Simulation summary

crystal & space group & theory & width of the hyperbolic frequency range [eV] & average interband contribution to Im(ε) in the 800–2500 nm range \\
\hline
tetragonal LaNiPdGa$_2$ & P4/nmm & r²SCAN & 0.00 & 41 \\
Ca4In5Ga2 & P2/m & r²SCAN & 0.00 & 41 \\
LaSc3Ni8 & P3m1 & r²SCAN & 0.00 & 52 \\
orthorhombic Ca$_3$In$_{11}$ & Immm & r²SCAN & 0.00 & 51 \\
rhombohedral Ba$_2$Au$_6$ZnGa & R$\bar{3}$m & r²SCAN & 0.00 & 34 \\
monoclinic YPdZn & C2/m & r²SCAN & 0.00 & 41 \\
orthorhombic Ca$_5$Pt$_2$Au$_2$ & Cmce & r²SCAN & 0.00 & 32 \\
tetragonal ScZrAuIn & P4mm & r²SCAN & 0.00 & 36 \\
tetragonal Mg$_5$AgIn$_2$Ga$_2$ & P4/mbm & r²SCAN & 0.00 & 81 \\
Zr2SeS2 & C2/c & r²SCAN & 0.32 & 13 \\
rhombohedral BaPdZn$_2$ & R3m & r²SCAN & 0.00 & 27 \\
orthorhombic Ca$_2$Ag$_3$Zn$_4$ & Fmmm & r²SCAN & 0.00 & 56 \\